First-principles data

## Nb (110)/ZrO₂ (001) (tetragonal zirconia structure)
r²SCAN+rVV10 results
remark: this method failed a lab check: a work of adhesion's change between two substrates
work of interfacial separation per unit area: 2.57 J/m2
W_adh (upper limit 2 × metal surface energy): 2.57 J/m2
contact angle: 88 °

## film of cubic ZnAl₂O₄ (100) on rock-salt NiO (100)
r²SCAN+rVV10 with HSE06 band edges results
valence band offset of ZnAl₂O₄ with respect to NiO: -2.81 eV
conduction band offset of ZnAl₂O₄ with respect to NiO: -1.40 eV

## InAs/GaSb(001) heterostructure with an interfacial Ga atom replaced by Al, 1.33×10¹⁴ cm⁻²
r2SCAN results
E(Ga site, bulk GaSb) − E(main interface site): 0.02 eV
ΔE vs. main interface site (Ga site, GaSb atomic layer 8): 0.02 eV
site energy w.r.t. the main interface site (substituting for Ga, 4th GaSb atomic layer): 0.02 eV
energy change on moving the impurity from the main interface site to the Ga site in the second atomic layer of GaSb: 0.00 eV

## Ag (111)/TiO₂ (101) (rutile structure)
r²SCAN+rVV10 results
interface distance d_int: 2.17 Å

## WSi2 on AlN(000-1)
r2SCAN results
interfacial energy per unit area (γ_int): 2.74 J/m2

## ScCu/Ge (110) Schottky junction
r2SCAN results
interfacial energy per unit area (γ_int): -1.27 J/m2

## Se in place of Si at the interface of Al(001) on Si(001), 1.69×10¹⁴ per cm²
r2SCAN results
remark: the contact is strongly strained; the reference site may not be converged; an idealized interface; this method failed its lab check
interfacial segregation energy (Si bulk reference): -2.37 eV

## cubic GeTe (110)/monoclinic TiS₃ (001) interface
r²SCAN+rVV10 results
interface separation energy: 0.31 J/m2
smallest cross-interface atomic separation: 3.37 Å
interfacial dipole: -0.34 eV

## cubic SrHg (111)/orthorhombic AlInN₂ (010) [wurtzite (10-10)] interface
r²SCAN+rVV10 results
smallest cross-interface atomic separation: 2.42 Å
interfacial dipole: -1.38 eV

## CsCl-type TmTl (100)/monoclinic BiVO₄ (010) interface
r²SCAN+rVV10 results
remark: this method failed a lab check: work of separation
interface separation energy: 4.58 J/m2

## HfS2 on MgAl2Se4
r²SCAN+rVV10 with HSE06 band edges results
conduction band offset of HfS₂ with respect to MgAl₂Se₄: -1.601 eV

## substitutional C on the Si site at the Sc₃Si₅(112̄0)/Si(001) interface, 1.12×10¹⁴ cm⁻²
r2SCAN results
remark: another sort of site lies lower; an idealized interface; this method failed its lab check
energy of an interstitial at the interface relative to the main interface site: -0.32 eV
ΔE (main interface site → interstitial site in bulk Sc₃Si₅): -0.13 eV
E(Si site, bulk Sc₃Si₅) − E(main interface site): 0.93 eV

## V3Ge on ZnO(000-1)
r2SCAN results
interfacial energy per unit area (γ_int): -1.14 J/m2

## CdSSe (Se content 6.25%)/MgSe heterostructure grown on InP(110)
HSE06 + spin-orbit coupling results
conduction band offset of MgSe with respect to CdS₀.₉₃₇₅Se₀.₀₆₂₅: 1.207 eV
valence band offset of CdS₀.₉₃₇₅Se₀.₀₆₂₅ with respect to MgSe: 0.299 eV
calculated Eg(CdS₀.₉₃₇₅Se₀.₀₆₂₅): 2.028 eV
calculated Eg(MgSe): 3.533 eV

## RuAl/ZnSe (001) Schottky junction
r²SCAN with HSE06 band edges results
remark: this method failed a lab check: a barrier's change between two contacts on one III–V crystal; this method failed a lab check: a barrier's change between two nitrides or other such compounds on Si or Ge
ΦBn: 1.10 eV
ΦBp: 1.19 eV

## a-Al₂O₃ with a crystalline Ti₃YN₄ overlayer, interfacial oxygen 4.5 nm⁻²
r2SCAN results
remark: a learned potential made the glass
electrode work function (WF) after interface cleavage: 4.968 eV